Computed values

| Compound | Space group | System | Theory | Remark | Initial-state Ga 2p binding-energy shift from the perfect crystal (one atom 1.6 Å from the defect's centre) [eV] | Initial-state Ga 2p binding-energy shift from the perfect crystal (mean over 2 atoms 3.4 Å from the defect's centre) [eV] | Initial-state Ga 2p binding-energy shift from the perfect crystal (mean over 2 atoms 3.5 Å from the defect's centre) [eV] | Initial-state Ga 2p binding-energy shift from the perfect crystal (one atom 3.8 Å from the defect's centre) [eV] | Initial-state Ga 2p binding-energy shift from the perfect crystal (one atom 4.5 Å from the defect's centre) [eV] |
|---|---|---|---|---|---|---|---|---|---|
| zinc-blende GaAs | F-43m | Te on As's site next to a vacancy of As, charge +2 | r²SCAN | such values missed their lab check, which had only other elements; one k-point can split like atoms by about 0.3 eV | 0.97 | 0.62 | 1.06 | 0.80 | 0.66 |